[rev-vdW-DF2] As2S2Se (R-3m): bulk modulus K = 42 GPa
[DFT-HSE06] CuPtZr4 (I422), +1% biaxial strain in the (100) plane: theoretical Eg = 0.00 eV
[HSE06+BSE] AgSeO2F (P2_1/m): Eb (lowest direct exciton) = 1.035 eV, energy of the lowest optically active exciton = 3.272 eV, refractive index n at 589 nm with electron-hole interaction = 2.015
[DFT-PBEsol] BiBa2PO6 (Fm-3m): Debye temperature (elastic) = 433.7 K